Within r2SCAN ΔSCF on r2SCAN+rVV10 geometries, a surface W atom (bonded to 2 O and 10 W, and to Cl of the adsorbate; 1.1 Å below the adsorbate-free surface's top heavy atom; one of 2 alike) beside the adsorbed product of the step HfCl4 → HfCl3* + Cl* on W(110) surface with a 1/2 ML (2×1) oxygen overlayer in threefold sites (coverage 0.88 per nm²) (remark: its lab check passed, but had no case like this; the product may have lower forms) is found to have a W 4f7/2 BE (vs. E$_{F}$, one-point calibration to experiment) of 31.80 eV, a W 4f7/2 BE shift from the substrate signal of 0.41 eV, an initial-state W 4f7/2 chemical shift referenced to the substrate signal of 0.50 eV and a final-state (screening) contribution to the W 4f7/2 binding energy shift from the substrate line of -0.09 eV.